| compound | space group | system | functional | result |
|---|---|---|---|---|
| MgZn2O3 | P63mc | +2.4% uniaxial strain along [1-100], other dimensions held | PBEsol | elastic strain energy 3.934 meV atom⁻¹; σ_uniaxial (tensile > 0) 4.715 GPa |
| PtHgIn | P3m1 | P3m1 order with 33% unlike pairs | LDA | N(E) within ~0.4 eV of EF 0.389 states/eV per atom |